First-principles data

Q: What does DFT-PBEsol give for the neutral Te vacancy (VTe) (next to 2 Nb and 3 Te) in a sheet of NbGeTe₄ (supercell of 36 atoms) (remark: doubtful: the cells may differ in a second way, such as a distortion that only some of them made, so their differences needn't come from the stated change)?
A: The mean density of states in a window of roughly ±0.4 eV centred on EF is 0.437 states/eV per atom.

Q: What does r2SCAN+SOC give for the (001) surface of ZrGe₃ [Cmcm, #63] (film thickness 5.7 Å) (remark: doubtful: it includes the strain energy of another functional's geometry)?
A: The E_surf is 1.14 J/m2.

Task: estimate the MACE-MPA-0 (machine-learned potential) result for an Ag-on-Ti substitution (AgTi) in D019 trititanium aluminide (1/18 substitution).
Answer: substitutional energy 0.62 eV

Task: estimate the DFT-PBEsol result for the (010) surface of AgHfSc [Pnma, #62] (film thickness 9.5 Å).
Answer: E_surf 1.70 J/m2

Q: What does DFT-PBEsol give for the (110) surface of FeRhPd [P4/nmm] (7.6 Å film)?
A: The magnetic moment is 1.24 μB/atom.

Q: What does optB88-vdW give for the (100) surface of InIr₂Hf [I4/mmm, #139] (film thickness 8.6 Å)?
A: The workfunction is 4.51 eV.

Task: estimate the DFT-r2SCAN result for AlTi₄C₂O [Amm2, #38].
Answer: a-axis length 12.02 Å, cell parameter along the b axis 3.018 Å, c-axis lattice parameter 5.229 Å, D_calc 4.527 g/cm3, average nearest-neighbor distance ⟨dNN⟩ 2.208 Å and average nearest-neighbor distance around C (CN = 6) 2.094 Å

Task: estimate the DFT-r2SCAN result for the (001) surface of Pd₅Pt₂ [C2/m, #12] (film thickness 18.2 Å).
Answer: average nearest-neighbor distance ⟨dNN⟩ 2.722 Å, geometric slab thickness excluding atomic radii 17.23 Å and shortest interatomic distance 2.670 Å